Simulation summary

r²SCAN+rVV10 and r²SCAN run on Al₂InSb₃ (Cc) (remark: signs depend on the cell's orientation) finished: piezoelectric modulus d11 = 0.8 pC/N, piezoelectric modulus d12 = -0.9 pC/N, piezoelectric modulus d13 = 0.1 pC/N, piezoelectric modulus d15 = 1.3 pC/N, piezoelectric modulus d24 = 1.0 pC/N, piezoelectric modulus d26 = -1.7 pC/N